{"formula": "NbHfS₄", "case": "two-dimensional (2D) nanosheet", "xc": "PBEsol", "E_vac − EF [eV]": 6.10}
{"formula": "ordered W₀.₅Mo₀.₅Si₂(010) slab", "sg": "Cmmm", "case": "7.8 Å thick film", "xc": "PBEsol", "E_vac − EF [eV]": 4.46}
{"formula": "Cu2NI", "sg": "C2", "case": "(100) surface, 7.0 Å film", "xc": "PBEsol", "remark": "doubtful", "E_vac − EF [eV]": 5.42}
{"formula": "rock-salt LaSb(001) slab", "case": "16.4 Å thick film", "xc": "PBE", "E_vac − EF [eV]": 3.83}
{"formula": "Mo₅W(100) slab", "sg": "P2/m", "case": "10.8 Å thick film", "xc": "r²SCAN", "E_vac − EF [eV]": 3.98}
{"formula": "SnCu₃(0001) slab", "sg": "P6₃/mmc", "case": "8.6 Å thick film", "xc": "PBEsol+D3", "E_vac − EF [eV]": 4.53}
{"formula": "AlGaNiPd(110) slab", "sg": "P4mm", "case": "6.2 Å thick film", "xc": "PBEsol", "E_vac − EF [eV]": 4.82}
{"formula": "Ca₂N", "case": "(112̄0)-oriented film, approximately 9 Å thick, with Ba on the outermost Ca sites", "xc": "PBE", "E_vac − EF [eV]": 2.01}
{"formula": "AlCo", "case": "(110)-oriented film, approximately 8 Å thick, with Fe on the outermost Al sites", "xc": "RPBE", "E_vac − EF [eV]": 4.80}
{"formula": "Al₅Ni(001) slab", "sg": "P2/m", "case": "19.4 Å thick film", "xc": "LDA", "remark": "doubtful: the cells may differ in a second way, such as a distortion that only some of them made, so their differences needn't come from the stated change", "E_vac − EF [eV]": 4.25}
{"formula": "CuNi3Sn2", "sg": "Immm", "case": "(001) surface, 19.1 Å film", "xc": "PBEsol", "E_vac − EF [eV]": 4.38}
{"formula": "CoCuAl", "sg": "F-43m", "case": "(110) surface, 5.8 Å film", "xc": "PBE", "remark": "doubtful", "E_vac − EF [eV]": 4.28}
{"formula": "fcc Cu(110) slab", "case": "8.9 Å thick film", "xc": "PBEsol", "E_vac − EF [eV]": 4.46, "experiment": "work function 4.7 eV (fcc, (110) face)"}
{"formula": "ZrSnS2Se2", "sg": "Pm", "case": "sheet, 1 layer", "xc": "rev-vdW-DF2", "remark": "doubtful", "E_vac − EF [eV]": 6.07}
{"formula": "LuS", "case": "(001)-oriented film, thickness: approx. 11 Å", "xc": "PBE", "E_vac − EF [eV]": 2.35}
{"formula": "hcp Zn(101̄1) slab", "case": "8.3 Å thick film", "xc": "PBE", "E_vac − EF [eV]": 4.19, "experiment": "Zn (P63/mmc): work function 4.307 eV (photoelectric)"}